With PBEsol, we obtain for the (010) surface plane of ScZr5Rh6 (Cmmm) (6.9 Å thick film) a calculated energy gap of 0.00 eV.